Computed values

Q: What does PBEsol ΔSCF on r2SCAN+rVV10 geometries give for a surface Ru atom (bonded to O and 9 Ru, and to Cl of the adsorbate; 1.1 Å below the adsorbate-free surface's top heavy atom; one of 3 alike) beside the adsorbed product of the step TiCl4 → TiCl3* + Cl* on (2×2)-O_hcp/Ru(0001) at θ_O = 0.25 (adsorbate coverage of 0.99 per nm²) (remark: its lab check passed, but had no case like this; the product may have lower forms)?
A: The binding energy of the Ru 3d5/2 photoemission line (zero at the Fermi level, calibrated using one measured line) is 280.20 eV and the XPS chemical shift of Ru 3d5/2 from the substrate component is 0.21 eV.